First-principles data

## amorphous 3:1:1 indium-gallium-zinc oxide, O atom (bonded to 2 In and 1 Ga; 2.68 Å from the defect) at interstitial H (charge +1; as a hydroxyl; nearest metals In at 2.5 Å, Ga at 2.6 Å, In at 2.7 Å, In at 2.7 Å and In at 2.8 Å)
LAK on r2SCAN geometries results
remark: such values missed their lab check; a learned potential made the glass
NQCC C_Q for ¹⁷O: 5.18 MHz

## gas-phase dissociation GaMe2(OH2)⁺ → GaMe2 + H2O⁺
ωB97M-V//ωB97X-D3(BJ) results
remark: not checked against measurements
dissociation energy (T = 0 K): 7.74 eV

## a free-standing (111) film of 5 cation layers cut from non-polar orthorhombic (Pbcn) ZrO2, indexed on a 5.0 × 5.6 × 5.2 Å cell, with 4 H2O taken up on each face per 48 Å² cell
r2SCAN+rVV10 results
remark: not checked against measurements; the Pbcn crystal isn't quite a minimum
vertical distance from cation layer 1 to cation layer 2, counted from the surface and averaged over the upper and lower faces: 3.057 Å
vertical distance from cation layer 2 to cation layer 3, counted from the surface and averaged over the upper and lower faces: 3.056 Å

## the intermediate in the aqueous oxidation of the Si-Si bond of Si(SiH3)2(OH)-SiH3 (a cluster model of silicon) by HO2⁻, 1 further explicit water, etchant at 1 mol/L, multistep oxidation; at this point: adduct
ωB97M-V/SMD//B3LYP-D4 results
bond order (Wiberg) of the Si–Si linkage to the departing fragment: 0.94
IAO partial charge of the central Si: 0.60 e
IAO charge on the leaving Si: 0.35 e